| Formula | System | Method | Remark | Result |
|---|---|---|---|---|
| InP (F-43m) with Sn replacing 3.7% of the In atoms (7.3×10²⁰ cm⁻³) | periodic array of neutral dopants, at the undoped r2SCAN+rVV10 lattice, no spin-orbit coupling | DFT-r2SCAN | not checked against measurements | folding-corrected band slope dE/dk at the Fermi surface relative to the undoped band's 0.99; Bloch character of the unfolded band at the Fermi energy 93 %; Sn-derived fraction of the band at the Fermi level E<sub>F</sub> 9.6 %; pre-doping band weight on the replaced atom at E<sub>F</sub> 2.3 % |
| 4H-SiC (P63mc) doped with aluminum to 1.0×10²¹ cm⁻³ (2.08% of the carbon sites) | periodic array of neutral dopants, site beside 4 Si (hexagonal), at the undoped r2SCAN lattice, site symmetry 3m, no spin-orbit coupling | HSE06 on r2SCAN geometries | not checked against measurements; another form is close in energy, and other methods may prefer it | band velocity relative to the undoped band's (corrected for the array's band folding, valence band, at the level that one hole per dopant would reach) 0.80; fraction of spectral weight preserved in the unfolded valence band at the energy that one hole per impurity atom would reach 75 %; share of the band on Al (valence band, at the level that one hole per dopant would reach) 0.5 %; share of the band on the replaced atom before doping (valence band, at the level that one hole per dopant would reach) 1.6 % |
| 4H-SiC (P63mc) with B on 2.08% of the Si sites (1.0×10²¹ cm⁻³) | periodic array of neutral dopants, site beside 4 C (hexagonal), at the undoped r2SCAN lattice, site symmetry 3m, no spin-orbit coupling | DFT-r2SCAN | not checked against measurements; another form is close in energy, and other methods may prefer it | folding-corrected band slope dE/dk at the Fermi surface relative to the undoped band's 0.99; Bloch character of the unfolded band at the Fermi energy 92 %; B-derived fraction of the band at the Fermi level E<sub>F</sub> 1.5 %; pre-doping band weight on the replaced atom at E<sub>F</sub> 0.5 % |
| c-Ge (Fd-3m) at a substitutional Ga doping level of 2.0×10²⁰ cm⁻³ (atomic fraction 0.463%) | periodic array of neutral dopants, at the undoped r2SCAN lattice, no spin-orbit coupling, conduction band edge taken at L | TASK on r2SCAN geometries | not checked against measurements | folding-corrected band slope dE/dk at the Fermi surface relative to the undoped band's 1; Bloch character of the unfolded band at the Fermi energy 97 %; Ga-derived fraction of the band at the Fermi level E<sub>F</sub> 1.0 %; pre-doping band weight on the replaced atom at E<sub>F</sub> 0.5 % |
| ZnO (P63mc) with Br on 6.25% of the O sites (2.6×10²¹ cm⁻³) | periodic array of neutral dopants, at the undoped r2SCAN lattice, no spin-orbit coupling | HSE06 on r2SCAN geometries | not checked against measurements | folding-corrected band slope dE/dk at the Fermi surface relative to the undoped band's 1.03; Bloch character of the unfolded band at the Fermi energy 84 %; Br-derived fraction of the band at the Fermi level E<sub>F</sub> 2.0 %; pre-doping band weight on the replaced atom at E<sub>F</sub> 3.6 % |
| c-Si (Fd-3m) at a substitutional Al doping level of 7.7×10²⁰ cm⁻³ (atomic fraction 1.56%) | periodic array of neutral dopants, at the undoped r2SCAN lattice, no spin-orbit coupling | HSE06 on r2SCAN geometries | not checked against measurements | folding-corrected band slope dE/dk at the Fermi surface relative to the undoped band's 0.99; Bloch character of the unfolded band at the Fermi energy 87 %; Al-derived fraction of the band at the Fermi level E<sub>F</sub> 4.2 %; pre-doping band weight on the replaced atom at E<sub>F</sub> 1.6 % |
| Mg-doped GaAs (F-43m, 6.25% of Ga sites substituted, 1.4×10²¹ cm⁻³) | periodic array of neutral dopants, at the undoped r2SCAN lattice, no spin-orbit coupling | HSE06 on r2SCAN geometries | not checked against measurements | folding-corrected band slope dE/dk at the Fermi surface relative to the undoped band's 0.94; Bloch character of the unfolded band at the Fermi energy 89 %; Mg-derived fraction of the band at the Fermi level E<sub>F</sub> 1.1 %; pre-doping band weight on the replaced atom at E<sub>F</sub> 1.8 % |
| GaAs (F-43m) with Te replacing 3.12% of the As atoms (6.9×10²⁰ cm⁻³) | periodic array of neutral dopants, at the undoped r2SCAN lattice, no spin-orbit coupling | TASK on r2SCAN geometries | not checked against measurements | folding-corrected band slope dE/dk at the Fermi surface relative to the undoped band's 1; Bloch character of the unfolded band at the Fermi energy 98 %; Te-derived fraction of the band at the Fermi level E<sub>F</sub> 1.7 %; pre-doping band weight on the replaced atom at E<sub>F</sub> 1.2 % |
| Si (Fd-3m) with As on 1.85% of the Si sites (9.2×10²⁰ cm⁻³) | periodic array of neutral dopants, at the undoped r2SCAN lattice, no spin-orbit coupling | HSE06 on r2SCAN geometries | not checked against measurements | folding-corrected band slope dE/dk at the Fermi surface relative to the undoped band's 0.99; Bloch character of the unfolded band at the Fermi energy 96 %; As-derived fraction of the band at the Fermi level E<sub>F</sub> 4.7 %; pre-doping band weight on the replaced atom at E<sub>F</sub> 1.9 % |
| Ga-doped SiGe (F-43m, 6.25% of Ge sites substituted, 1.5×10²¹ cm⁻³) | ordered alloy, periodic array of neutral dopants, at the undoped r2SCAN lattice, no spin-orbit coupling | TASK on r2SCAN geometries | not checked against measurements | folding-corrected band slope dE/dk at the Fermi surface relative to the undoped band's 1; Bloch character of the unfolded band at the Fermi energy 86 %; Ga-derived fraction of the band at the Fermi level E<sub>F</sub> 8.0 %; pre-doping band weight on the replaced atom at E<sub>F</sub> 3.8 % |
| GaAs (F-43m) with Ge on 6.25% of the Ga sites (1.4×10²¹ cm⁻³) | periodic array of neutral dopants, at the undoped r2SCAN lattice, no spin-orbit coupling | DFT-r2SCAN | not checked against measurements; the band is ill-defined at some k-points; the mass is rough, as the band is strongly mixed | folding-corrected band slope dE/dk at the Fermi surface relative to the undoped band's 0.97 |
| 2H-MoSe<sub>2</sub> (P63/mmc) with 12.5% of the Mo atoms replaced by Re (2.0×10²¹ cm⁻³) | bulk layered crystal, periodic array of neutral dopants, at the undoped r2SCAN+rVV10 lattice, no spin-orbit coupling | TASK on r2SCAN+rVV10 geometries | not checked against measurements; the band is ill-defined at some k-points | folding-corrected band slope dE/dk at the Fermi surface relative to the undoped band's 1.05; Bloch character of the unfolded band at the Fermi energy 87 %; Re-derived fraction of the band at the Fermi level E<sub>F</sub> 23 %; pre-doping band weight on the replaced atom at E<sub>F</sub> 9.8 % |
| SiGe (F-43m) with Sn on 3.12% of the Ge sites (7.3×10²⁰ cm⁻³) | ordered alloy, periodic array of neutral dopants, at the undoped r2SCAN lattice, no spin-orbit coupling | TASK on r2SCAN geometries | not checked against measurements | conduction band velocity normalized to the undoped band's at the level one electron per dopant would reach (corrected for the dopant array's band folding) 1; Bloch character of the unfolded conduction band at the filling level for one electron per dopant atom 98 %; Sn character of the CB (at E<sub>F</sub> for 1 e⁻ per dopant) 1.7 %; percentage contribution of the replaced atom to the undoped conduction band, at the level it would fill to if each dopant gave one electron 1.6 % |
| InP (F-43m) with C replacing 1.56% of the P atoms (3.1×10²⁰ cm⁻³) | periodic array of neutral dopants, at the undoped r2SCAN+rVV10 lattice, no spin-orbit coupling | DFT-r2SCAN | not checked against measurements | folding-corrected band slope dE/dk at the Fermi surface relative to the undoped band's 0.98; Bloch character of the unfolded band at the Fermi energy 98 %; C-derived fraction of the band at the Fermi level E<sub>F</sub> 1.7 %; pre-doping band weight on the replaced atom at E<sub>F</sub> 1.2 % |